| Compound | System | Functional | Remark | log10 uptake-rate ratio, Ru(0001) over SiOCH, at 150 °C (lower bound) | log10 uptake-rate ratio, Ru(0001) over SiOCH, at 250 °C (lower bound) | log10 uptake-rate ratio, Ru(0001) over SiOCH, at 350 °C (lower bound) | Upper bound on log10 of the uptake-rate ratio, Ru(0001) to SiOCH, at 150 °C | Upper bound on log10 of the uptake-rate ratio, Ru(0001) to SiOCH, at 250 °C | Upper bound on log10 of the uptake-rate ratio, Ru(0001) to SiOCH, at 350 °C |
|---|---|---|---|---|---|---|---|---|---|
| adsorbate-free Ru(0001) against model SiOCH (methylated a-SiO₂, 2.8 Si-bound CH₃ and 1.4 OH per square nanometre) | initial uptake of (1,3-cyclohexadiene)(p-cymene)ruthenium after the inhibitor bis(dimethylamino)dimethylsilane (100 Pa; a layer with a one-molecule gap in each cell wherever it stays, which leaves SiOCH with none), precursor at 10 Pa | transition-state theory on optB88-vdW//r2SCAN+rVV10 (no better than guessing on published processes) | r2SCAN+rVV10 missed its lab check on sticking probabilities; first steps on ideal surfaces, not a film's selectivity; one patch of a glass that a learned potential made; the limits are for a further step that takes 1 s or no time; the slab may have a lower form; this approach missed its lab check on selectivity; uptake on Ru(0001) is rough; uptake on SiOCH may be too low | 1.2 | 1.2 | 1.2 | 10.7 | 8.3 | 9.2 |